- the aqueous cleavage of the Si-Si bond of Si(GeH3)2(OH)-SiH3 (a cluster model of SiGe) by F⁻, 3 further explicit waters, etchant at 1 mol/L, associative path: LC-ωPBE-D3(BJ)/SMD//B3LYP-D4 (remark: this method missed its lab check; in ωB97M-V/SMD it lies below a neighboring minimum, so is no barrier from that side) Gibbs energy of the third transition state relative to the separated reactants (H transfer, 25 °C) 71.1 kJ/mol
- reaction of H3PO4 with Y(OH)F(H2O)–OY(OH)2(H2O) (model compound for Y2O3) that cleaves the Y–O linkage in aqueous solution, 3 extra explicit H2O, [etchant] = 1 M, incoming ligand coordinates to the metal first: PBE0-D3(BJ)/SMD//B3LYP-D4 (remark: this method missed its lab check; in ωB97M-V/SMD it lies below a neighboring minimum, so is no barrier from that side; includes the metal's uptake of water; the metal may hold too few waters; forms with a further bridge, which can be much lower, were left out) Gibbs energy of the third transition state relative to the separated reactants (H transfer, 25 °C) -130.8 kJ/mol